1. ThO₂(111) (fluorite structure) with a Nb(110) overlayer: r²SCAN+rVV10 interfacial separation 1.58 Å
2. Si(100) covered by Er₃Si₅, with Ga segregated at the interface: r2SCAN areal energy density of the interface 0.83 J/m^2